Simulation summary

Ni3Al (Pm-3m), randomly placed Al vacancies, 2.9 per 100 lattice sites, or 12% of the Al sites, begun with parallel moments, atoms at rest, averaged over directions | r²SCAN + Kubo-Greenwood on PBEsol geometries (remark: the extrapolation to zero broadening is over 20% unsure; spin-orbit coupling, which is left out, would probably raise it; any ferromagnetism of this host is weak, and may not be real; this functional tends to overestimate metals' moments) | residual resistivity of one spin channel alone (spin parallel to the starting moments): 40 μΩ cm | residual resistivity of one spin channel alone (spin antiparallel to the starting moments): 51 μΩ cm
AlCo (Pm-3m, no. 221), C atoms randomly occupying interstitial sites, c = 6.1/100 per lattice site, FM starting guess, static ions, averaged over current directions | PBEsol + Kubo-Greenwood (remark: not checked against measurements; functionals differ widely on it; not fully relaxed) | residual resistivity of one spin channel alone (spin parallel to the starting moments): 190 μΩ cm | residual resistivity of one spin channel alone (spin antiparallel to the starting moments): 240 μΩ cm